Compound  Symmetry  Case  Functional  Remark  CQ(⁷³Ge) [MHz]  net unpaired spin inside the atomic Voronoi polyhedron [electrons]
α-quartz GeO2  P3121  Al on Ge's site next to interstitial H, charge +1, spin 1/2, about C1 symmetry, nucleus: Ge with 4 O at 1.73 to 1.74 Å, 3.56 Å from the atom with the most spin  r2SCAN on HSE06 geometries  HSE06, which gave the structure, may spread the hole too far  -7.72  -0.002
hexagonal La2O3  P-3m1  O_i-Ge_La complex, charge +2, spin 1/2, about C1 symmetry, nucleus: Ge with 4 O at 1.76 to 1.81 Å, part of the defect, 2.79 Å from the atom with the most spin  DD-PBE0 on HSE06 geometries  -  -38.0  -0.001